SrLaFeMoO6 [P21], wavelength: 633, thickness: 10; r²SCAN; solar absorptivity of a planar surface: 75 %; daylight transmittance at a film thickness of 10 nm: 93 %; hyperbolic bandwidth: 0.00 eV; reflectance difference between polarizations at 633 nm: 3 points; mean absorption cross section per unit volume of a small sphere in water at wavelengths from 400 to 700 nm: 2.5 μm² per μm³; mean absorption cross section per unit volume of a small sphere in water at wavelengths from 700 to 1350 nm: 17.5 μm² per μm³
scandium zirconium nitride Sc20Zr7N26 [R-3m]; r²SCAN; solar absorptivity of a planar surface: 52 %; daylight transmittance at a film thickness of 200 nm: 7 %; power reflection coefficient at 555 nm: 9 %; reflectance difference between polarizations at 555 nm: 4 points